We ran PBEsol on rhombohedral MnFeO3 (R3c) (remark: not the ground state) and found that its total magnetic moment per atom is 1.40 μ_B/atom. We ran PBE+U on rutile vanadium(IV) oxide(001) (d_slab = 4.3 Å) and found that its total magnetic moment per atom is 0.33 μ_B/atom. When L12 Fe3Pd (Pm-3m) is calculated with r2SCAN, the total magnetic moment per atom is 2.30 μ_B/atom. We ran HSE06 on a sheet of VNi3Te8 (C2/m) (1 layer) (remark: doubtful: the cells may be in different spin or electronic states, so their differences needn't come from the stated change) and found that its total magnetic moment per atom is 0.15 μ_B/atom. We ran LDA on the (001) surface of GdN (Fm-3m) (4.9 Å film) and found that its total magnetic moment per atom is 3.50 μ_B/atom. When β-Mn2V2O7 (C2/m) is calculated with LDA+U (remark: not the ground state), the total magnetic moment per atom is 0.91 μ_B/atom. We ran PBEsol on MgMnGe (P4/nmm) and found that its total magnetic moment per atom is 0.63 μ_B/atom. When tetragonal Co3Cu (I4/mmm) is calculated with PBE, the total magnetic moment per atom is 1.27 μ_B/atom.